HfTaSb (space group I4/mmm); r²SCAN; electron occupation of the 5d subshell per hafnium atom 3.2; centre of gravity of the occupied Hf 5d states with respect to the Fermi energy -2.53 eV; electron occupation of the 5d subshell per tantalum atom 4.2; centre of gravity of the occupied Ta 5d states with respect to the Fermi energy -2.35 eV; electron occupation of the 5s subshell per antimony atom 1.4; centre of gravity of the occupied Sb 5s states with respect to the Fermi energy -10.99 eV
K4ScPa3Te8 (space group R-3m); r2SCAN+rVV10; formation energy per atom -1.23 eV per atom
tetragonal Sr<sub>2</sub>PdCuN (space group P4/mmm); r²SCAN; electron occupation of the 4d subshell per palladium atom 9.8; centre of gravity of the occupied Pd 4d states with respect to the Fermi energy -2.26 eV; electron occupation of the 3d subshell per copper atom 9.5; centre of gravity of the occupied Cu 3d states with respect to the Fermi energy -3.24 eV; electron occupation of the 2p subshell per nitrogen atom 4.7; centre of gravity of the occupied N 2p states with respect to the Fermi energy -2.95 eV
monoclinic Rb<sub>2</sub>K<sub>3</sub>InI<sub>6</sub> (space group C2/m); r2SCAN+rVV10; effective mass of electrons along the crystallographic b axis 0.33 m_0; effective mass of electrons along the crystallographic c axis 1.1 m_0; effective mass of electrons normal to the (100) plane 43 m_0
Na3Ni2OsO6 (space group C2/m); r2SCAN+U; average Bader volume of Na 7.5 Å^3; average Bader volume of Ni 9.1 Å^3; average Bader volume of Os 10.9 Å^3; average Bader volume of O 12.6 Å^3
monoclinic Ba<sub>2</sub>Rh<sub>2</sub>Sb (space group C2/c); r2SCAN+rVV10; electron occupation of the 5p subshell per barium atom 6.0; centre of gravity of the occupied Ba 5p states with respect to the Fermi energy -13.66 eV; electron occupation of the 4d subshell per rhodium atom 8.7; centre of gravity of the occupied Rh 4d states with respect to the Fermi energy -1.90 eV; electron occupation of the 5s subshell per antimony atom 1.7; centre of gravity of the occupied Sb 5s states with respect to the Fermi energy -9.81 eV
triclinic FeZrF<sub>6</sub> (space group P-1); r2SCAN+U shifted to the HSE06 gap; absorption threshold for vertical transitions at α = 1 μm⁻¹ 4.27 eV; calculated energy difference ΔE (absorption onset minus band gap) 0.35 eV; absorption threshold for vertical transitions at α = 10 μm⁻¹ 4.39 eV; α<sub>dir</sub>(589 nm) 0.00 per μm; theoretical maximum power conversion efficiency of a 0.5 μm thick solar cell from direct absorption 0.0 %
Ba4Ag (space group Pm-3m); r²SCAN; Drude plasma frequency 1.97 eV; rms Fermi velocity ⟨v_F²⟩^(1/2) 3.62 ×10⁵ m/s; ρλ 47.9 ×10⁻¹⁶ Ω m²
UNiGa5 (space group P4/mmm); r²SCAN; maximum spin moment within an atomic sphere 2.15 μB
orthorhombic Lu<sub>3</sub>BC<sub>3</sub> (space group Cmcm); r²SCAN; reflectivity at 450 nm 29 %; reflectivity at 550 nm 32 %; reflectivity at 633 nm 37 %; reflectivity at 650 nm 37 %
triclinic C<sub>13</sub>H<sub>13</sub>ClN<sub>4</sub>O<sub>7</sub> (space group P-1); r2SCAN+rVV10; formation energy per atom -0.17 eV per atom
orthorhombic La<sub>3</sub>RhSn<sub>2</sub> (space group Pnma); r²SCAN; Rh–Sn nearest-neighbor distance 2.85 Å; La–Rh nearest-neighbor distance 2.86 Å; La–Sn nearest-neighbor distance 3.22 Å
monoclinic C<sub>9</sub>H<sub>6</sub>Cl<sub>3</sub>NO (space group P2<sub>1</sub>/c); r2SCAN+rVV10; electron occupation of the 2p subshell per nitrogen atom 3.2; occupied N 2p band center relative to the valence band maximum -5.86 eV; electron occupation of the 3p subshell per chlorine atom 5.1; occupied Cl 3p band center relative to the valence band maximum -2.88 eV
hexagonal Ti<sub>4</sub>C<sub>3</sub>As (space group P6<sub>3</sub>/mmc); r²SCAN; shear modulus of elasticity 118 GPa; Young's modulus (Y) 299 GPa; Poisson coefficient 0.27; mass per unit volume 5.38 g/cm^3; bulk modulus −V(∂P/∂V) 214 GPa; universal anisotropy index A^U 0.48
Y3Al (space group Immm); r²SCAN; Fermi-level DOS projected onto Y 4d orbitals (per eV per Y atom) 0.89; Fermi-level DOS projected onto Al 3p orbitals (per eV per Al atom) 0.37
rhombohedral BaRh<sub>12</sub>B<sub>6</sub> (space group R-3m); r²SCAN; energy width ΔE of the hyperbolic window 0.00 eV; average interband ε₂ between 800 and 2500 nm 44
Y10Mg3Ni (space group P63/mmc); r²SCAN; formation energy per atom -0.10 eV per atom
tetragonal FeTiSbO<sub>6</sub> (space group P4<sub>2</sub>nm); r2SCAN+U; shear modulus of elasticity 108 GPa; Young's modulus (Y) 278 GPa; Poisson coefficient 0.28; mass per unit volume 5.44 g/cm^3; bulk modulus −V(∂P/∂V) 212 GPa; universal anisotropy index A^U 1.3
WNiP2 (space group P63/mmc); r²SCAN; shear modulus of elasticity 122 GPa; Young's modulus (Y) 305 GPa; Poisson coefficient 0.25; mass per unit volume 9.42 g/cm^3; bulk modulus −V(∂P/∂V) 205 GPa; universal anisotropy index A^U 0.17
tetragonal LiRuCl<sub>2</sub>F<sub>4</sub> (space group P-42<sub>1</sub>m); r2SCAN+rVV10; m<sub>h</sub>* (ab plane) 11 m_0
trigonal CsCaSbI<sub>6</sub> (space group P312); r2SCAN+rVV10; magnitude of C<sub>Q</sub>(Ca) 0.017 MHz; Ca NQR frequency ν<sub>NQR</sub> (highest line) 0.004 MHz; electric field gradient V<sub>zz</sub> at Sb -0.66 ×10²¹ V/m²; EFG asymmetry parameter η at the Sb site 0.00; magnitude of C<sub>Q</sub>(Sb) 8.61 MHz; Sb NQR frequency ν<sub>NQR</sub> (highest line) 2.58 MHz
monoclinic Ca<sub>2</sub>Rh<sub>2</sub>As (space group C2/c); r²SCAN; Fermi-level DOS projected onto Ca 3d orbitals (per eV per Ca atom) 0.087; Fermi-level DOS projected onto Rh 4d orbitals (per eV per Rh atom) 0.17; Fermi-level DOS projected onto As 4s orbitals (per eV per As atom) 0.023; Fermi-level DOS projected onto As 4p orbitals (per eV per As atom) 0.15
monoclinic La<sub>4</sub>Co<sub>2</sub>Sn<sub>5</sub> (space group C2/m); r²SCAN; shear modulus of elasticity 36.2 GPa; Young's modulus (Y) 90.7 GPa; Poisson coefficient 0.25; mass per unit volume 7.13 g/cm^3; bulk modulus −V(∂P/∂V) 59.7 GPa; universal anisotropy index A^U 0.49
orthorhombic Al<sub>2</sub>(B<sub>3</sub>O<sub>7</sub>)(OH) (space group Pnma); r²SCAN; energy separation between the two highest valence bands 0.00 eV
tetragonal NiCu<sub>4</sub>Au<sub>3</sub> (space group I4/mmm); r²SCAN; Drude plasma frequency 6.36 eV; rms Fermi velocity ⟨v_F²⟩^(1/2) 8.42 ×10⁵ m/s; ρλ 10.4 ×10⁻¹⁶ Ω m²; ω<sub>p</sub>,min 6.21 eV; maximum plasma energy ħω_p 6.66 eV; figure of merit ρλ along the optimal transport axis 9.66 ×10⁻¹⁶ Ω m²
UTe2Cl (space group Cmcm); r2SCAN+rVV10; formation energy per atom -1.19 eV per atom
rhombohedral CsBiSe<sub>2</sub> (space group R3m); HSE; calculated minimum direct band gap 1.98 eV; calculated SOC-corrected band gap 1.11 eV; calculated lowest direct bandgap including spin-orbit interaction 1.43 eV
tetragonal Cs<sub>2</sub>IF (space group P4/nmm); r2SCAN+rVV10; average electron effective mass 0.41 m_0
monoclinic HfTa<sub>5</sub>C<sub>5</sub> (space group C2/m); r²SCAN; average interband ε₂ between 800 and 2500 nm 32
HfCuAl (space group Imma); r²SCAN; Hf-site μ<sub>spin</sub> magnitude (incl. SOC) 0.48 μB; total spin magnetic moment with spin-orbit coupling 0.92 μB per formula unit
tetragonal Sr<sub>2</sub>AgIn<sub>7</sub> (space group P-4m2); r²SCAN; unscreened Drude plasma energy 4.27 eV; lowest bare plasma energy over all polarisations 2.08 eV; lowest plasmon frequency 10.92 eV; −Re(ε)/Im(ε) at a wavelength of 633 nm 0.18; total solar absorptance of an opaque surface 38 %; visible light transmittance of a 10 nm film 19 %
Cs2RbGdF6 (space group P21/c); r²SCAN; magnitude of C<sub>Q</sub>(Rb) 3.24 MHz; Rb NQR frequency ν<sub>NQR</sub> (highest line) 1.76 MHz; electric field gradient V<sub>zz</sub> at Gd 1.92 ×10²¹ V/m²; EFG asymmetry parameter η at the Gd site 0.32; magnitude of C<sub>Q</sub>(Gd) 59.0 MHz; Gd NQR frequency ν<sub>NQR</sub> (highest line) 30.0 MHz